First-principles data

## amorphous InGaZnO4 with 6.9 OH groups/nm², C atom (in C12H33HfN4; bonded to 2 H, N and C; one of 4 alike) of reacted Hf(NEtMe)4 (turned into C12H33HfN4 (with H from the slab, on Ga and O)), coverage 0.43 per nm²
HSE06 ΔSCF on r²SCAN+rVV10 geometries results
remark: not checked against measurements; one small patch, and a learned potential made the glass; the surface is metastable, as it has a lower form; other products may be lower
ΔBE(C 1s) vs. gas-phase TEMAHf (reference C bonded to 2 H, N and C): -0.50 eV

## unsupported 5-cation-layer ZrO2 (010) slab cleaved from the monoclinic P21/c phase, bare
r²SCAN+rVV10 results
remark: not checked against measurements; the k-mesh can miss a band edge
electron affinity E_vac − EC (bulk EC, avg. of both faces): 3.92 eV